Calculated properties

| Formula | Space group | Case | Method | Calculated energy gap [eV] |
|---|---|---|---|---|
| monoclinic Pt₅P₂ | C2/c | (0 0 1) face, 11.0 Å thick | HSE06 | 0.00 |
| monoclinic MgAl₂Se₂S₂ | C2 | - | evGW0@r²SCAN | 4.51 |
| ZrSe | P63/mmc | - | BEEF-vdW | 0.00 |
| La₂PdAl₆ | - | (10-10) film, ~10 Å thick, indexed on the ordered crystal's axes, outermost Al replaced by Zn | PBEsol | 0.00 |